At the r²SCAN level, MnP-type vanadium monoarsenide (spin polarization neglected) shows an enthalpy of formation of -0.57 eV/atom.